Calculated properties

When Li4OBrI [I4mm] is calculated with TASK, the direction-averaged hole mass m$_{h}$ (harmonic mean) is 2.402 mₑ.
We ran r2SCAN on Rb$_{5}$HBr$_{3}$F [Cm] and found that its direction-averaged hole mass m$_{h}$ (harmonic mean) is 7.647 mₑ.
When InAlTe3 [Cc] is calculated with PBEsol (remark: doubtful), the direction-averaged hole mass m$_{h}$ (harmonic mean) is 0.310 mₑ.
When AgAl$_{3}$As$_{2}$Te$_{2}$ [P$\bar{4}$m2] is calculated with r2SCAN, the direction-averaged hole mass m$_{h}$ (harmonic mean) is 0.655 mₑ, the G$_{H}$ is 26.03 GPa, the Hill-averaged Young's modulus is 68.25 GPa, the elastic stiffness coefficient c$_{11}$ is 107.3 GPa and the elastic stiffness coefficient c$_{12}$ is 26.22 GPa.
When Be$_{4}$IrAl [F$\bar{4}$3m] is calculated with MS-B86bl, the direction-averaged hole mass m$_{h}$ (harmonic mean) is 0.272 mₑ.
When ordered Bi$_{2}$S$_{2.5}$Te$_{0.5}$ [C2/m] is calculated with HSE03 (remark: doubtful), the direction-averaged hole mass m$_{h}$ (harmonic mean) is 0.366 mₑ.
When B$_{3}$PAsSb [Imm2] is calculated with PBEsol, the direction-averaged hole mass m$_{h}$ (harmonic mean) is 0.239 mₑ, the G$_{H}$ is 117.0 GPa, the Hill-averaged Young's modulus is 272.3 GPa, the Hill-averaged Poisson ratio is 0.164 and the hardness (Vickers, empirical estimate) is 17.66 GPa.
We ran r2SCAN on MgSnS$_{2}$ [P3m1] and found that its direction-averaged hole mass m$_{h}$ (harmonic mean) is 0.764 mₑ.
We ran BEEF-vdW on CsRb3AuBr3 [Amm2] (remark: doubtful) and found that its direction-averaged hole mass m$_{h}$ (harmonic mean) is 4.906 mₑ.
When LiYTe$_{2}$ [P$\bar{3}$m1] is calculated with SG4, the direction-averaged hole mass m$_{h}$ (harmonic mean) is 0.294 mₑ, the G$_{H}$ is 25.86 GPa, the Hill-averaged Young's modulus is 62.37 GPa, the elastic stiffness coefficient c$_{11}$ is 73.95 GPa and the elastic stiffness coefficient c$_{12}$ is 24.67 GPa.
When B$_{7}$P$_{3}$As$_{2}$Sb$_{2}$ [R3m] is calculated with AK13, the direction-averaged hole mass m$_{h}$ (harmonic mean) is 0.370 mₑ.
When Na$_{2}$BiInSe$_{4}$ [P2/m] is calculated with r2SCAN, the direction-averaged hole mass m$_{h}$ (harmonic mean) is 0.731 mₑ.
We ran HSE06 on CsAlTe2 [C2/c] and found that its direction-averaged hole mass m$_{h}$ (harmonic mean) is 0.965 mₑ.
When MgZnZrTiN4 [P2/m] is calculated with TASK (remark: doubtful), the direction-averaged hole mass m$_{h}$ (harmonic mean) is 0.747 mₑ.
When K2NaPO4 [I-4] is calculated with MGGAC (remark: doubtful), the direction-averaged hole mass m$_{h}$ (harmonic mean) is 8.311 mₑ.
When BaZrN$_{2}$ [I$\bar{4}$2d] is calculated with r2SCAN, the direction-averaged hole mass m$_{h}$ (harmonic mean) is 0.889 mₑ.